DFT results

Ba2NiAuAs2 in P-6m2 by r2SCAN+rVV10 → mean Bader charge (Ba) 1.30 e, mean Bader charge (Ni) -0.23 e, mean Bader charge (Au) -0.63 e, mean Bader charge (As) -0.87 e